First-principles data

Q: What does hybrid DFT (HSE06) give for hafnium-site cobalt in monoclinic hafnium(IV) oxide (P2$_{1}$/c) (charge +1, spin 1, about C1 symmetry, nucleus: O with 1 Co at 1.83 Å and 2 Hf at 2.11 to 2.16 Å, 1.83 Å from the atom with the most spin) (remark: a lower, rearranged state exists; the ground state is unsure)?
A: The net p spin on the atom (in its PAW sphere) is 0.019 electrons.